{"formula": "initially bare Au(100), after adsorbing 0.7 H per nm²", "case": "1.34 nm² cell", "xc": "r2SCAN+rVV10", "initial mean Bader charge of surface Au later bonded to 1 added H [e]": -0.04, "Q_Bader (mean, after modification) of surface Au bonded to 1 added H [e]": 0.01, "pre-modification average Au–Au back-bond distance (bonds that remain unbroken) at surface Au sites that bind 1 added H [angstrom]": 2.891, "dbb(Au–Au), mean over intact back bonds, after modification, surface Au bonded to 1 added H [angstrom]": 2.931}
{"formula": "TiN", "sg": "No. 225", "case": "C at a vacancy trap on the Ti sublattice", "xc": "r2SCAN+rVV10 on rescaled r2SCAN geometries", "remark": "not checked against measurements", "log10 of the vacancy concentration per host atom required to trap 50% of the C at 100 °C": -16.9, "log10 of the vacancy concentration per host atom required to trap 50% of the C at 400 °C": -9.3, "log10 of the vacancy concentration per host atom required to trap 50% of the C at 800 °C": -5.8}
{"formula": "aqueous cleavage of the Si-H bond of Si-H on the dimer of a nine-atom cage cut from Si(100) and capped with H (a cluster model of silicon) by acid hydrolysis with H3O⁺", "case": "reactants plus 3 explicit H2O, etchant conc. 1 M, direct non-adduct route", "xc": "ωB97M-V/SMD//B3LYP-D4", "remark": "this method missed its lab check; probably too high, as the hydronium must stay beside the bond", "gas-phase electronic contribution to the activation free energy at 25 °C [kJ mol⁻¹]": 144.2, "implicit-solvent correction to the activation free energy at 25 °C [kJ mol⁻¹]": -20.0, "ΔZPE term of the free-energy barrier ΔG‡ at 25 °C [kJ mol⁻¹]": -4.6, "finite-temperature enthalpy correction to the Gibbs free energy barrier (without ZPVE) at 25 °C [kJ mol⁻¹]": -1.7, "entropic contribution (−TΔS‡) to the Gibbs free energy of activation at 25 °C [kJ mol⁻¹]": 57.4}
{"formula": "bare β-Ga2O3(010)", "case": "etch step HCl(g) → Cl (on 2 Ga) + H (on 1 O) (HCl splitting its H-Cl bond, starting over Ga and O), 1.37 nm² cell", "xc": "r2SCAN+rVV10", "remark": "not checked against measurements; the surface is metastable, as it has a lower form", "energy of the product state with respect to the non-interacting reactants [eV]": -2.46, "E_product,min − E_reactants for the same dissociation, product bonding not necessarily as written [eV]": -2.79}
{"formula": "Sb substituting for Ta in amorphous Ta39Al14N47", "case": "mean value over the sites sampled", "xc": "RPBE on r2SCAN geometries", "remark": "not checked against measurements; a learned potential made the glass; some hops don't start from their lowest state; some hops differ from the host atom's; sites were chosen for an easy hop of the host's atom", "energy gained on bringing a Ta vacancy from far away to a neighbouring site [eV]": -0.23, "vacancy-mechanism activation energy referenced to Ta self-diffusion, ΔEm − Eb with Eb positive for attraction [eV]": -0.30}
{"formula": "Ta(110) (clean surface)", "case": "O atom (bonded to 3 Ta of the surface; one of 3 alike) of reacted RuO4 (split into ORu (on Ta) and 3 × O (on Ta)), at a coverage of 0.81/nm²", "xc": "r2SCAN on r2SCAN+rVV10 geometries", "remark": "other products may be lower", "ground-state Bader charge of O [e]": -1.24, "Bader atomic charge q(O) in the core-hole final state, hole charge counted [e]": -0.82, "change in adsorbate Bader electron population from the ground state to the core-hole state (overestimates electron transfer)": 0.63, "spread of the O 1s initial-state shifts across like atoms (highest minus lowest) [eV]": 0.21}
{"formula": "intermediate of the gas-phase reaction Ru(EtCp)(dmpd) + Si(NH2)4 → Ru(dmpd)(NH2) + Si(NH2)3(cyclo[C(CH2CH3)CHCHCHCH])", "case": "singlet, with both the old and the new bonds; second reactant: a molecular model of an amino group; surface modeled: silicon nitride; dmpd: 2,4-dimethylpentadienyl", "xc": "PW6B95-D3(BJ)//ωB97X-D3(BJ)", "remark": "not checked against measurements", "relative enthalpy ΔH at 298 K (isolated reactants taken as zero) [kJ mol⁻¹]": 168.4}
{"formula": "amorphous InGaO_x (In/Ga = 1/5)", "case": "In atom (with a share of the trapped electrons; neighbours O at 2.10, 2.14 and 2.34 Å; H at 2.43 Å; nearest metal Ga at 2.48 Å; 1.84 Å from the defect) at an O vacancy holding one H (charge -1; as H on metal; the missing O was bonded to 1 In and 2 Ga; nearest metals In at 1.8 Å, Ga at 2.0 Å, Ga at 2.2 Å, Ga at 3.3 Å and Ga at 3.5 Å)", "xc": "r2SCAN", "remark": "a learned potential made the glass; metals trap two of the electrons, and in HSE06 such forms are almost never as stable as charge +1", "s-electron gain inside the atomic sphere vs. the same atom with no defect": 0.19}
{"formula": "WSi2", "sg": "No. 139", "case": "N at a vacancy trap on the Si sublattice, nitrogen with 1 Si and 4 W in its coordination shell", "xc": "r2SCAN", "remark": "rough, from a coarse k-mesh", "relaxation volume [Å3]": -0.8}
{"formula": "near-interface O dangling bond bonded to two Al for a-Al2O3 on 1L-MoS2", "case": "2.1 Å into the amorphous Al2O3 from interface 2, total charge 0, reaction: O-H → bare O + H on a nearby anion", "xc": "HISS", "remark": "one path at one site in one model; not checked against measurements", "Ea,fwd [eV]": 1.52, "reverse energy barrier [eV]": 0.49, "reaction energy (negative = exothermic) [eV]": 1.03}
{"formula": "an adlayer of CO on Al-terminated NiAl(100)", "case": "1.0 nm² cell", "xc": "optB88-vdW//rev-vdW-DF2", "remark": "not checked against measurements; lies above a mixture of thinner and denser layers in rev-vdW-DF2", "mean adsorption energy (per adsorbate, negative for favorable adsorption) at a surface density of 6.0 nm⁻² [eV]": -1.34, "mean adsorption energy (per adsorbate, negative for favorable adsorption) at a surface density of 8.0 nm⁻² [eV]": -1.13}
{"formula": "tetragonal (P42/nmc) HfO2 with Ho on 18.8% of the cation sites and compensating vacancies on 4.69% of the O sites", "case": "stress-free, one quasi-random Hf26Ho6O61 cell", "xc": "r2SCAN+rVV10", "remark": "this method missed its lab check; the polar phase is strongly distorted; the tetragonal cell is distorted, and is tetragonal only on average; nearer to cubic than to tetragonal", "ΔE vs. Pca2_1 [meV per formula unit]": -52.5}